BAlNAs (Pmc21), on the lattice of BAlNP
functional: MACE-MPA-0 (machine-learned potential)
Hill shear modulus: 39.86 GPa
VRH Young's modulus: 109.8 GPa
νH: 0.377
longitudinal acoustic velocity (polycrystalline average): 6.792 km s⁻¹
S-wave velocity of the polycrystalline material: 3.014 km s⁻¹
Debye temperature derived from elastic moduli: 442.5 K

AlGa2PAs2 (P3m1, trigonal), under biaxial strain of +1% in the (0001) plane, other dimensions fixed
functional: HSE06@PBE
calculated E_gap: 1.39 eV

ordered AlP0.25Sb0.75 (P-4m2, tetragonal), +1.5% shear deformation between [001] and [110]
functional: GW (G0W0 from PBE)
calculated E_gap: 1.35 eV

GeHfO3 (Amm2, orthorhombic)
functional: DFT (PBE)
D_calc: 7.030 g cm⁻³
average nearest-neighbour interatomic distance: 1.964 angstrom
lattice parameter a: 4.034 angstrom
lattice parameter b: 5.781 angstrom
cell length c: 6.059 angstrom
mean distance between the hafnium site and the 6 closest atoms: 2.097 angstrom